First-principles data

## trigonal Ta₂C(011̄1) deposited on hexagonal MnAs(101̄0)
r²SCAN+rVV10 results
W_sep: 2.82 J/m2
shortest interatomic distance across the interface: 2.26 Å
ΔΦ (Ta₂C relative to MnAs): -0.351 eV